Task: estimate the r²SCAN+rVV10 result for the (010) surface of Y3ZrN4 (Cmmm, #65).
Answer: γ_surf 1.47 J m-2

Q: What does r²SCAN give for the (211) surface of V6IrAl (Pm-3, #200)?
A: The γ_surf is 2.97 J m-2.

Q: What does r²SCAN give for the (111) surface of Zr2TcAl (Fm-3m, #225)?
A: The γ_surf is 1.91 J m-2.

Q: What does r²SCAN give for the (102) surface of Ti3Nb2Mo (P21/m, #11)?
A: The γ_surf is 2.25 J m-2.

Q: What does r²SCAN give for the (11-20) surface of Lu6TaBi2 (P-62m, #189)?
A: The γ_surf is 1.01 J m-2.

Task: estimate the r²SCAN+rVV10 result for the (20-3) surface of In23Se28 (Cm, #8).
Answer: γ_surf 0.43 J m-2

Task: estimate the r²SCAN result for the (133) surface of HfTa3Ga2 (Fmm2, #42).
Answer: γ_surf 2.79 J m-2

Q: What does r²SCAN give for the (201) surface of CeRuB2 (Pnma, #62)?
A: The γ_surf is 2.14 J m-2.